With r2SCAN, we obtain for lonsdaleite Ge (starting from the lonsdaleite prototype) an E − E(diamond structure) of 19.15 meV per atom.
Calculations on rhombohedral graphite (C) (R-3m) with rev-vdW-DF2 yield an E − E(diamond structure) of -41.20 meV per atom.